DFT results

α-cristobalite SiO2(101) with 4.9 single silanols per nm², band of the Si-H stretch of SiH3 bonded to O (the lower in wavenumber of 2 such; one mode per cell) at the reacting site before the step O-SiH3* + H2O → O-SiH2(OH)* + H2 (earlier: SiH3(NiPr2) binds at O-H and loses NiPr2 as HNiPr2), 1.6 nm² cell by DFT-PBEsol (remark: such values missed their lab check in r2SCAN+rVV10) -> ω_harm 2093 cm⁻¹
bare Si(001)-2×1, band of the Ge-H stretch of GeH bonded to Ge and two Si (one mode per cell) at the reacting site after the step SiH2Cl2(g) → SiHCl2* + H* (at the two atoms of one dimer (bare Ge and bare Ge)), in-plane cell area of 2.4 nm² by rev-vdW-DF2 (remark: the product may have lower forms) -> ω_harm 1982 cm⁻¹